Computed values

Sc2Zr2Se5S (No. 6)
functional: HSE06
ΔEf: -1.73 eV per atom

MgLa2Pt2Al3 intermetallic (No. 8), (010) slab, 8.7 Å slab
functional: HSE06
remark: doubtful: it includes the strain energy of another functional's geometry
γ_surf: 1.32 J/m2

B3N2As (I-4m2), (100) surface, 5.7 Å film
functional: HLE16
calculated band gap: 0.00 eV

SrCa3Zn4O8 (strontium calcium zinc oxide) (No. 6)
functional: r2SCAN
calculated band gap: 2.72 eV

stannite Cu2HgSnSe4, Ag dopant on a Cu site, substitution level 1/8
functional: HSE06
calculated largest gap near EF: 0.279 eV
calculated ε(lowest unoccupied) − ε(highest occupied): 0.279 eV
experimental value: undoped Cu2HgSnSe4 (tetragonal, I-42m): band gap 0.17 eV

YWN3 (yttrium tungsten nitride) (No. 15)
functional: HSE06
calculated min. direct gap: 3.554 eV

TaNb2W2Mo intermetallic, (100) slab, approximately 10 Å thick, indexed in the ordered unit cell, with Al on the outermost Mo sites
functional: r2SCAN
E_vac − EF: 3.74 eV

SrAuBiSe3 (strontium gold bismuth selenide) (No. 11), neutral Sr antisite on the Bi site, supercell of 24 atoms
functional: r2SCAN
calculated ε(lowest unoccupied) − ε(highest occupied): 0.000 eV

AgSe3I (Pmna)
functional: HSE06
calculated largest gap near EF: 2.491 eV
calculated ε(lowest unoccupied) − ε(highest occupied): 2.491 eV

L10 NiFe (P4/mmm), (110) surface, 8.7 Å film
functional: PBEsol
γ_surf: 2.77 J/m2

Nb2PdAl3 intermetallic (No. 194), (10-10) slab, 13.5 Å slab
functional: vdW-DF-C09
E_vac − EF: 3.86 eV

HgFeC4N4S4 (No. 82)
functional: BLYP+U
highest spin moment of any atom: 3.675 Bohr magnetons

Pt5NiGe3 (platinum nickel germanide) (No. 38), (010) slab, 5.8 Å slab
functional: HSE06
calculated band gap: 0.00 eV

TaSn2 intermetallic (No. 180), (0001) slab, 12.3 Å slab
functional: PBEsol
γ_surf: 1.42 J/m2

ScCo4Au intermetallic (No. 216), Zn dopant on an Au site, substitution level 1/4
functional: PBEsol
density of states within about 0.4 eV of the Fermi energy: 1.211 states/eV per atom
spin polarisation near the Fermi level: -68.22 %
net spin magnetic moment per cell: 21.09 Bohr magnetons
highest spin moment of any atom: 1.426 Bohr magnetons

Pb3SnS4 (P21/m), (010) surface, 6.2 Å film
functional: SCAN+rVV10
ionization energy: 4.73 eV

iridium oxide (IrO2) (No. 136), Nb dopant on an Ir site, substitution level 1/8
functional: r²SCAN+rVV10
energy of substitution: -5.73 eV

Hf2RuAl3 intermetallic (No. 166), neutral C at an interstitial site, supercell of 24 atoms
functional: rev-vdW-DF2
density of states within about 0.4 eV of the Fermi energy: 0.672 states/eV per atom

Ba7Bi3O2 (barium bismuth oxide) (No. 139), neutral Bi vacancy (9-fold site), 24-atom supercell, referenced to the pure elements
functional: r2SCAN
energy of formation: 4.08 eV

CaMgY2 intermetallic (No. 99), W dopant on a Ca site, substitution level 1/8
functional: SG4
density of states within about 0.4 eV of the Fermi energy: 1.212 states/eV per atom

VCo3 intermetallic (No. 221), Pt dopant on a vanadium site, substitution level 1/8
functional: rMS-RPBEl
energy of substitution: 2.17 eV

In3AlPAs3 (Pmm2)
functional: HSE06
calculated largest gap near EF: 1.034 eV
calculated ε(lowest unoccupied) − ε(highest occupied): 1.034 eV

Sc2Zr3Zn2 (R3m), Mg substituting for Zn (next to 4 Sc, 3 Zn and 4 Zr), 1 in 8
functional: r²SCAN+D3(BJ)-ATM
remark: doubtful: the average over energy may be far from the value at the Fermi level itself, and can even change the other way
density of states within about 0.4 eV of the Fermi energy: 0.670 states/eV per atom

Sr3CaAl8 intermetallic (No. 8), La dopant on a Sr site (next to 12 Al, 1 Ca and 3 Sr), substitution level 1/9
functional: HSE06
energy of substitution: -0.88 eV